First-principles data

We ran GGA-PBEsol on CuMnS2 [R-3m] and found that its volumetric mass density is 4.834 g/cm^3, its average nearest-neighbor distance is 2.173 angstrom, its length of lattice vector a is 3.248 angstrom, its length of lattice vector c is 20.59 angstrom and its average Mn-site bond length (6 nearest neighbors) is 2.279 angstrom.